First-principles data

We ran DFT-PBE on MgGeN2 (R3m) (+2% biaxial strain in the (0001) plane) and found that its out-of-plane strain normal to (0001) is -0.722 %.

When monoclinic TiO is calculated with SCAN, the DOS within ~0.2 eV of E<sub>F</sub> is 0.239 states/eV per atom.

When Sc<sub>2</sub>O<sub>3</sub> (C2/m) (at 4 GPa) is calculated with PET-MAD-S 1.6 (machine-learned potential), the enthalpy difference with respect to the R-3c structure is 57.06 meV per atom.

When InScN<sub>2</sub> (R-3m) is calculated with PET-OMAD-S (machine-learned potential), the Voigt–Reuss–Hill shear modulus is 102.8 GPa, the VRH Young's modulus is 258.6 GPa, the C<sub>11</sub> is 353.4 GPa, the C<sub>12</sub> is 110.0 GPa, the C<sub>13</sub> is 87.64 GPa and the C<sub>33</sub> is 328.9 GPa.

When SrClI (F-43m) is calculated with DFT-PBE, the hole effective mass (harmonic mean over directions) is 0.947 mₑ.

When LiNaSiH<sub>6</sub> (F-43m) (uniaxially strained by +1% along [111], zero transverse strain) is calculated with PBEsol+D3(BJ), the E(ε) − E(0) is -0.155 meV per atom and the uniaxial normal stress (compression negative) is 0.665 GPa.

We ran PET-MAD-S 1.6 (machine-learned potential) on WSiC<sub>2</sub> (P3m1) ((10-10) in-plane biaxial strain of -1.2%) and found that its average volume per atom is 11.3 Å³/atom.

We ran vdW-DF-C09 on Sn<sub>5</sub>Ge<sub>3</sub>O<sub>8</sub> (Cm) and found that its average electron effective mass is 0.30 mₑ.